DFT results

Formula & Space group & Theory & Calculated band gap [eV] \\
\hline
rhombohedral Cs3WO3F3 & R3 & HSE06 hybrid DFT & 6.23 \\